crystal	symmetry	system	method	E$_{vac}$ − E$_{VBM}$ [eV]
HfSi2C3	Imm2	(100) surface, 4.8 Å film	r2SCAN+D3(BJ)	4.3